Computed values

r²SCAN run on LaCr2Si2C (P4/mmm), (101) surface, ending in CrC over Si finished: work function = 4.56 eV
r2SCAN+rVV10 run on PdTe2 (P-3m1), (0001) surface, top layer Te, then Pd finished: work function = 4.88 eV
r²SCAN run on Au2PtIrLa4 (P2/m), (10-1) surface, top layer La2IrAu, then La finished: work function = 3.01 eV
r²SCAN run on Heusler GaTaNi2, (111) surface, top layer half a layer of Ga, then Ni finished: work function = 4.88 eV
r²SCAN run on Al9Co2Sr (P6/mmm), (0001) surface, top layer SrCo2Al3, then 6 Al finished: work function = 4.05 eV
r²SCAN run on Ba6Si2O (P2_1/c), (001) surface, top layer O, then 2 Ba finished: work function = 1.99 eV
r²SCAN run on NbTiC (P3m1), (10-11) surface, top layer Ti, then C finished: work function = 3.87 eV
r2SCAN+rVV10 run on La6SbP2Te3 (C2/m), (100) surface, top layer Te, then LaP finished: work function = 2.97 eV
r²SCAN run on Nb5Se4 (I4/m), (100) surface, top layer Se, then Nb finished: work function = 4.03 eV
r²SCAN run on Ni6MnGe (P4/mmm), (100) surface, top layer NiGe, then 2 Ni finished: work function = 4.41 eV
r²SCAN run on Os4PrB4 (P4_2/n), (100) surface, top layer B, then B and Os finished: work function = 5.09 eV
r²SCAN run on Zr2CO (R-3m), (10-11) surface, top layer O, then Zr finished: work function = 2.91 eV
r2SCAN+rVV10 run on SnY4Te3 (I4/mmm), (101) surface, top layer YTe, then YTe and YSn finished: work function = 2.82 eV
r²SCAN run on Pd3Se (Cmcm), (001) surface, top layer Pd, then Pd2Se finished: work function = 4.42 eV
r²SCAN run on Hf3Ge (P4_2/n), (001) surface, top layer Hf (out of HfGe), then Ge (out of HfGe), Hf, 2 Hf, Hf, HfGe and HfGe finished: work function = 3.97 eV
r²SCAN run on Co16Ta6Si7 (Fm-3m), (111) surface, top layer 3 Si, then Co finished: work function = 4.77 eV
r²SCAN run on SmMn2Si2 (I4/mmm), (001) surface, ending in Sm over Si finished: work function = 2.60 eV
r²SCAN run on SrPd2Al5 (Immm), (011) surface, ending in Al over Pd finished: work function = 4.25 eV
r²SCAN run on GaMnTi2 (P4/mmm), (001) surface, top layer Ga, then Ti finished: work function = 4.01 eV
r²SCAN run on Al3CoLu2 (P6_3/mmc), (0001) surface, top layer half a layer of Lu, then 3 Al finished: work function = 2.79 eV
r²SCAN run on CuCaSrSi3 (Fmmm), (111) surface, top layer 2 Si, then SrCa finished: work function = 3.73 eV
r²SCAN run on Zn4Th (I4/mmm), (001) surface, top layer Th, then Zn finished: work function = 2.81 eV
r²SCAN run on Y3ZnAl2 (P4/mmm), (103) surface, ending in Y3ZnAl2 over Y3ZnAl2 finished: work function = 3.49 eV
r²SCAN run on HfTi3N4 (Pm-3m), (100) surface, ending in HfTiN2 over Ti2N2 finished: work function = 2.30 eV
r²SCAN run on Ag3BiO4 (P-43n), (111) surface, ending in half a plane of Bi over O finished: work function = 4.87 eV
r2SCAN+rVV10 run on AgCuCdSnSe4 (I-4), (001) surface, ending in half a plane of Se over AgCd finished: work function = 4.09 eV
r²SCAN run on NbHf4C4 (I4/m), (110) surface, top layer half a layer of Nb, then HfC finished: work function = 2.89 eV
r²SCAN run on ZrGe2 (Cmcm), (010) surface, top layer Ge, then Zr finished: work function = 4.25 eV
r²SCAN run on Rh4MgCa2Ge3 (P-4m2), (101) surface, top layer half a layer of Ca, then MgRh finished: work function = 3.05 eV
r²SCAN run on Pd2EuSi2 (I4/mmm), (101) surface, top layer Pd, then Si finished: work function = 4.87 eV
r²SCAN run on ZnNi2Tb2 (Immm), (101) surface, top layer Tb, then 2 Ni finished: work function = 2.53 eV
r²SCAN run on Al3Fe4Ge (P4/mmm), (100) surface, top layer half a layer of Fe, then Al3Ge finished: work function = 4.11 eV